Simulation summary

YbNi5Si3 [Pnma]
functional: r²SCAN
mean Bader basin volume V_Bader of Yb: 13.8 Å³
mean Bader basin volume V_Bader of Ni: 12.4 Å³
mean Bader basin volume V_Bader of Si: 12.7 Å³

C12H9O3PSe [R3c, #161]
functional: r2SCAN + SOC
valence-band spin splitting: 0.00 meV
spin-splitting energy ΔE (CB): 4 meV

Tb4CoCd [F-43m, #216]
functional: r²SCAN
elastic modulus c11: 92.2 GPa
elastic modulus c12: 43.9 GPa
elastic modulus c44: 28.7 GPa

BaNiAuGa2 [P4/nmm, #129]
functional: r²SCAN
atomic volume: 21.1 Å3/atom

C8H6CuN8 [C2/c]
functional: r2SCAN+rVV10
electron effective mass mn* (density of states): 15 m₀
conduction-band effective DOS at room temperature: 1.5e+21 per cm³
energy of the next same-spin conduction band above the lowest conduction band: 0.00 eV
separation between the spin-up and spin-down conduction band minima: 1.95 eV
effective mass of a hole (m*h): 8.3 m₀
hole density-of-states effective mass: 6.3 m₀

TaCoP [Pnma, #62]
functional: r²SCAN
bulk modulus B: 265 GPa

Pd5HgAs [P4/mmm]
functional: r²SCAN
Pd 4d PDOS at EF (states/eV/Pd atom): 0.25
Hg 5d PDOS at EF (states/eV/Hg atom): 0.048
As 4s PDOS at EF (states/eV/As atom): 0.048
As 4p PDOS at EF (states/eV/As atom): 0.46

Ti3Fe8Pt [P3m1, #156]
functional: r²SCAN
remark: metallic, and in good metals electrons carry most of the heat
B/G: 1.96
vl: 5.60 km/s
transverse speed of sound: 3.09 km/s
Debye velocity: 3.44 km/s
T_Debye: 434 K
theoretical minimum κL: 1.2 W/m-K

CaRhPtGe2 [I-4m2, #119]
functional: r²SCAN
maximum ρλ over the transport axes: 16.2 ×10⁻¹⁶ Ω m²

CsRbSiSeS2 [C2/m, #12]
functional: r2SCAN+rVV10
electron effective mass mn* (density of states): 1.4 m₀
conduction-band effective DOS at room temperature: 4.2e+19 per cm³
energy offset of the second conduction band from the first: 0.57 eV
effective mass of a hole (m*h): 3.5 m₀
hole density-of-states effective mass: 3.3 m₀
valence-band effective DOS at room temperature: 1.5e+20 per cm³

Na2CeNpCl8 [P-1, #2]
functional: r2SCAN+U
modulus of the Ce atomic spin moment with SO coupling: 0.99 Bohr magnetons
modulus of the Np atomic spin moment with SO coupling: 3.53 Bohr magnetons
net μ_spin (SOC): 4.87 μB per formula unit

MgNbVO6 [P42nm, #102]
functional: r²SCAN
VB1–VB2 splitting: 0.21 eV